Computed values

SCAN gives the hafnium titanium oxide Hf₂TiO₆ (No. 139) (at 16 GPa) a computed smallest direct gap of 1.947 eV.

DFT-PBE gives PtNiGeSi (No. 31) (-0.8% uniaxial strain along [001]) a density of states within about 0.2 eV of the Fermi level of 0.265 states/eV per atom.

DFT-PBEsol predicts that SnSi2Ge3 (Cm) (Cm order with 44% unlike pairs) has a lattice constant a of 21.08 Å, a lattice constant b of 4.053 Å, a lattice constant c of 7.039 Å, a density of 4.601 g/cm³, a mean distance to the nearest neighbour of 2.437 Å and a β of the conventional cell of 109.5 °.

DFT-PBEsol gives the sodium arsenide NaAs (No. 19) (at 1 GPa) a mean electron effective mass of 0.28 m_e.